DFT results

zinc-blende ZnSe [F-43m], nitrogen–vacancy complex (NSe–VSe), defect charge of -1 by r2SCAN meta-GGA (remark: such values missed their lab check, which had only other elements) -> initial-state Zn 2p binding-energy shift from the perfect crystal (one atom 4.2 Å from the defect's centre) -0.37 eV, initial-state Se 3d binding-energy shift from the perfect crystal (mean over 2 atoms 4.3 Å from the defect's centre) -0.33 eV, initial-state Se 3d binding-energy shift from the perfect crystal (mean over 2 atoms 4.4 Å from the defect's centre) -0.39 eV, initial-state Se 3d binding-energy shift from the perfect crystal (mean over 2 atoms 5.1 Å from the defect's centre, the lower in value of 2 sorts there) -0.37 eV, initial-state Se 3d binding-energy shift from the perfect crystal (mean over 2 atoms 5.1 Å from the defect's centre, the higher in value of 2 sorts there) -0.29 eV
SiO<sub>2</sub> (amorphous, OH coverage 4.1 nm⁻²), reaction O-H* + O-Al(NMe2)2* → (O)2Al(NMe2)* + HNMe2 (later ligand exchange; following O-H* + Al(NMe2)3 → O-Al(NMe2)2* + HNMe2; the grafted Al is bonded to one O and one OH of the surface), simulation cell of area 1.45 nm² by rev-vdW-DF2//r2SCAN+rVV10 (remark: r2SCAN+rVV10 missed its lab check on barriers; may be largely strain; one patch of a glass that a learned potential made) -> activation barrier (from the start of the path) 0.17 eV, reverse barrier (from the adsorbed products) 0.61 eV
elementary step Al(C<sub>2</sub>H<sub>5</sub>)<sub>2</sub>F* → Al(C<sub>2</sub>H<sub>5</sub>)F* + C<sub>2</sub>H<sub>5</sub>* on the Al-terminated D0₂₃-ZrAl<sub>3</sub>(110) slab by optB88-vdW//rev-vdW-DF2 (remark: this method puts whole depositions too far uphill) -> reaction energy (each species adsorbed separately) -0.07 eV
SiH<sub>3</sub>N(CH<sub>3</sub>)<sub>2</sub>* → N(CH<sub>3</sub>)<sub>2</sub>* + SiH<sub>3</sub>* on Si-terminated Mo<sub>3</sub>Si(110) with 8.9 preadsorbed Si atoms/nm², A = 1.35 nm² by optB88-vdW//rev-vdW-DF2 (remark: the same calculation in rev-vdW-DF2 missed its lab check on clean surfaces' barriers) -> activation barrier from the adsorbed reactant 0.18 eV, energy of the transition state relative to the gas-phase reactant -0.74 eV